r²SCAN predicts that a (010) slab of B8ReTaY2 (space group Pmc2_1) has a surface energy γ of 2.78 J/m^2.
r²SCAN predicts that a (100) slab of Ge8Ir8Nb3Ta3V2 (space group Pm) has a surface energy γ of 2.05 J/m^2.
r²SCAN gives a (010) slab of Cu2SiTe3 (space group Pnnm) a surface energy γ of 0.21 J/m^2.
r²SCAN gives a (10-17) slab of NO7Sc8 (space group R-3m) a surface energy γ of 1.29 J/m^2.
r²SCAN gives a (10-11) slab of Al3Mg (space group P3m1) a surface energy γ of 0.85 J/m^2.
r²SCAN gives a (001) slab of Ag2Na4O (space group P4/nmm) a surface energy γ of 0.26 J/m^2.
r²SCAN gives a (321) slab of CoMn7 (space group Im-3m) a surface energy γ of 1.82 J/m^2.
r²SCAN predicts that a (111) slab of F6FeK2Na (space group Fm-3m) has a surface energy γ of 0.53 J/m^2.